We ran r²SCAN+rVV10 shifted to the HSE06 gap on CsPuCl5 (cesium plutonium chloride) in C2/c and found that its calculated onset above band gap is 0.21 eV, its onset of direct absorption at 10 per μm is 4.11 eV, its direct absorption at 589 nm is 0.00 per μm and its efficiency of an ideal solar cell 0.5 μm thick by direct absorption is 8.1 %.
When Sc4Rh2CuIn in R-3m is calculated with DFT-r2SCAN, the electrons per atom (filled shells, Sc 3d) is 1.8, the band centre from the Fermi level (filled shells, Sc 3d) is -2.13 eV, the electrons per atom (filled shells, Rh 4d) is 8.4, the band centre from the Fermi level (filled shells, Rh 4d) is -2.62 eV, the electrons per atom (filled shells, Cu 3d) is 9.7 and the band centre from the Fermi level (filled shells, Cu 3d) is -3.37 eV.
We ran r²SCAN shifted to the HSE06 gap on MgSc2SnO6 (magnesium scandium tin oxide) in R3 and found that its refractive index at long wavelengths is 1.93, its electronic permittivity is 3.73, its refractive index at 589 nm is 1.97, its birefringence at long wavelengths is 0.047, its birefringence at 589 nm is 0.050 and its Abbe number is 41.
When LaIrGa4 in Cmcm is calculated with DFT-r2SCAN, the width of hyperbolic range is 0.00 eV and the mean interband ε2 from 800 to 2500 nm is 44.